Calculated properties

When rhombohedral Sn₇Ge₉O₂₄ in R3, No. 146 is calculated with r²SCAN, the shear modulus of elasticity is 26 GPa and the E is 62 GPa.
We ran r²SCAN on hexagonal Sc₂Fe₃Al in P6₃/mmc, No. 194 and found that its max. atomic moment is 2.42 μB, its magnetic polarization J is 0.00 T, its absolute spin polarisation at the Fermi level is 0.00 % and its energy change from FM to the most stable non-FM ordering is -22 meV per magnetic atom.
When triclinic GdSb₁₇As₆TeS₃₅ in P1, No. 1 is calculated with r2SCAN+rVV10, the ΔE vs. competing phases is 24 meV atom⁻¹.
When trigonal Ca₄In₂Te₅ in P3̄m1, No. 164 is calculated with r²SCAN, the magnetic moment is 0.0 μB per atom.
We ran r2SCAN+U on murdochite-type Ni6MnO8 in Fm-3m and found that its E_form is -1.4 eV per atom.
When monoclinic ScGa₃O₆ in P2₁/m, No. 11 is calculated with HSE06, the E_form is -2.4 eV per atom.
We ran HSE06 on rhombohedral Ba₄Pb₃TiO₁₂ in R3̄c, No. 167 and found that its average volume per atom is 15 Å³/atom.
When Mo3Si5 in P4/mmm is calculated with r²SCAN, the rms electron velocity at the Fermi level is 4.96 10⁵ m/s, the unscreened plasma frequency along a is 4.82 eV, the unscreened plasma frequency along b is 4.82 eV and the c-axis plasma frequency is 3.27 eV.
When Co32IrB31 in Cm is calculated with r²SCAN, the E_form is -0.2 eV per atom.
We ran r2SCAN+rVV10 on K2HgTe in Fm-3m and found that its magnetic moment is 0.0 μB per atom.
When beta-NaFeO2-type CdGeN₂ is calculated with r2SCAN+rVV10, the E_form is -0.2 eV per atom.
When a H interstitial in rock-salt YN is calculated with a hydrogen-like model (on r2SCAN's band mass) (remark: a hydrogen-like estimate), the donor ionisation energy (EC − ED) is 0.00 eV and the energy separation between the deepest defect level and the nearest band edge is 0.00 eV.